Within DFT-HSE06, N_O near the Al₂O₃/Al₀.₂₅Ga₀.₇₅N(0001) interface (1.0 Å inside the amorphous Al₂O₃ from interface 1, where it meets the Ga face (0001) of Al₀.₂₅Ga₀.₇₅N, site with bonds to 2 Al and 1 Ga) (remark: one site in one model; the defect moves or rebonds away from this site) is found to have a net spin magnetic moment in charge state +5 of 0.00 μ_B, a shortest bond length of the N atom, to O, charge state +5 of 1.229 Å and an intrinsic atomic orbital charge, N atom, q = +5 of 0.37 e.

Within DFT-HSE06, interstitial H near the interface of SiO2 on the polar faces of Al0.25Ga0.75N (1.5 Å into the amorphous SiO2 from interface 1, the metal face, (0001), of Al0.25Ga0.75N against SiO2, bonded to 1 O at charge +1, bonded to 1 Ga at charge -1) (remark: one site in one model) is found to have a net spin magnetic moment in charge state -1 of 0.00 μ_B, a shortest bond length of the H atom, to Ga, charge state -1 of 1.535 Å and an intrinsic atomic orbital charge, H atom, q = -1 of -0.09 e.

Within DFT-HSE06, interstitial oxygen near the interface between amorphous HfO₂ and the underlying amorphous InGa₃Zn₂O₈ (0.1 Å from interface 2 on the a-HfO₂ side, q = +2: 1 In + 2 O neighbours, q = -2: 2 Ga + 1 In + 1 Zn neighbours) (remark: one site in one model; the defect moves or rebonds away from this site) is found to have a net spin magnetic moment in charge state -1 of 1 μ_B, a shortest bond length of the O atom, to Ga, charge state -1 of 1.904 Å, an intrinsic atomic orbital charge, O atom, q = -1 of -0.88 e and a largest atomic Hirshfeld spin population, on O, charge state -1 of 0.55 μ_B.

near-interface P vacancy in a pseudomorphic In₀.₅Ga₀.₅P/GaAs(001) heterostructure (0.7 Å from interface 1 on the In₀.₅Ga₀.₅P side, at a site with 3 Ga and 1 In nearest neighbours) was studied in DFT-HSE06 (remark: one site in one model), where its net spin magnetic moment in charge state +3 equals 0.00 μ_B and its minimum Ga-In distance across the vacancy (q = +3) equals 4.80 Å.

Within DFT-HSE06, interstitial H near the HfO₂/GaN(0001) interface (interface 1: amorphous HfO₂ on the (0001) Ga-terminated face of GaN, site 1.3 Å into the HfO₂, bonded to 1 O at q = +1, to 2 Hf at q = -1) (remark: one site in one model) is found to have a net spin magnetic moment in charge state -1 of 0.00 μ_B, a shortest bond length of the H atom, to Hf, charge state -1 of 1.971 Å and an intrinsic atomic orbital charge, H atom, q = -1 of -0.25 e.

interstitial oxygen near the interface between amorphous Al₂O₃ and the underlying amorphous SiO₂ (d = 0.9 Å from interface 2 into a-Al₂O₃, bonding: 4 Al (q = +2), 4 Al (q = -2)) was studied in DFT-HSE06 (remark: one site in one model; the defect moves or rebonds away from this site), where its net spin magnetic moment in charge state -2 equals 0.00 μ_B, its shortest bond length of the O atom, to Al, charge state -2 equals 1.759 Å and its intrinsic atomic orbital charge, O atom, q = -2 equals -0.90 e.

a V_O–2H complex near the SiO₂/GaN(11̄00) interface (a-SiO₂ side of interface 1, d = 0.7 Å) was studied in DFT-HSE06 (remark: one site in one model), where its net spin magnetic moment in charge state +2 equals 0.00 μ_B.

P on Si's site with added H near the interface of HfO2/SiO2 on Si(001) (3.1 Å deep in Si, interface 1, top SiO₂/Si(001) interface) was studied in DFT-HSE06 (remark: one site in one model; the passivant doesn't stay bonded at the defect), where its net spin magnetic moment in charge state +2 equals 0.00 μ_B.

Within DFT-HSE06, interstitial H near the interface of amorphous La2O3 on amorphous SiO2 (3.0 Å into the amorphous La2O3 from interface 2, bonded to 1 La + 1 O at charge +1, bonded to 3 La at charge -1) (remark: one site in one model; its depth differs with its charge) is found to have a net spin magnetic moment in charge state -1 of 0.00 μ_B, a shortest bond length of the H atom, to La, charge state -1 of 2.267 Å and an intrinsic atomic orbital charge, H atom, q = -1 of -0.25 e.

Within DFT-HSE06, interstitial H near the interface of Al2O3 on As-terminated GaAs(001) (1.0 Å into the GaAs from interface 2, the lower As-terminated (001) face of GaAs against Al2O3, bonded to 1 As at charge +1, bonded to 1 As at charge -1) (remark: one site in one model) is found to have a net spin magnetic moment in charge state 0 of 1 μ_B, a shortest bond length of the H atom, to As, charge state 0 of 1.524 Å, an intrinsic atomic orbital charge, H atom, q = 0 of 0.01 e and a largest atomic Hirshfeld spin population, on As, charge state 0 of 0.30 μ_B.

Within DFT-HSE06, N on O's site with added H near the interface of amorphous SiO2 on amorphous InGaZnO4 (6.5 Å into the amorphous InGaZnO4 from interface 1) (remark: one site in one model) is found to have a net spin magnetic moment in charge state 0 of 0.00 μ_B.

a Si dangling bond (backed by two O and one Si) with added O near the interface of SiO2 on Si(001) (model 2) (a-SiO₂ side of interface 1, d = 0.9 Å) was studied in DFT-HSE06 (remark: one site in one model; the passivant also bonds to other atoms), where its net spin magnetic moment in charge state 0 equals 1 μ_B, its shortest bond length of the O atom, to Si, charge state 0 equals 1.618 Å, its intrinsic atomic orbital charge, O atom, q = 0 equals -0.93 e and its largest atomic Hirshfeld spin population, on Si, charge state 0 equals 0.43 μ_B.

Within DFT-HSE06, an O vacancy with added H near the interface of amorphous ZrO2 on amorphous Al2O3 (5.4 Å into the amorphous ZrO2 from interface 1) (remark: one site in one model; the passivant doesn't stay bonded at the defect) is found to have a net spin magnetic moment in charge state +3 of 0.00 μ_B, a shortest bond length of the H atom, to O, charge state +3 of 0.966 Å and an intrinsic atomic orbital charge, H atom, q = +3 of 0.38 e.

Within DFT-HSE06, Al substituting for Ga, with F added, near the a-HfO₂/a-InGaZnO₄ interface (a-InGaZnO₄ side of interface 1, d = 2.9 Å) (remark: one site in one model) is found to have a net spin magnetic moment in charge state +1 of 0.00 μ_B.

Within DFT-HSE06, V_Si near the nitrided SiO₂/4H-SiC interface on the polar faces (3.2 Å into the 4H-SiC from interface 1, the Si face, (0001), of 4H-SiC against nitrided SiO2, at a site bonded to 4 C) (remark: one site in one model) is found to have a net spin magnetic moment in charge state -4 of 0.00 μ_B and a R_min(C-C) across the vacancy (charge -4) of 3.38 Å.

V_O near the a-La₂O₃/a-HfO₂ interface (distance to interface 1 = 1.2 Å, in a-La₂O₃, nearest neighbors 1 × Hf, 3 × La) was studied in DFT-HSE06 (remark: one site in one model), where its net spin magnetic moment in charge state 0 equals 0.00 μ_B and its R_min(La-La) across the vacancy (charge 0) equals 3.43 Å.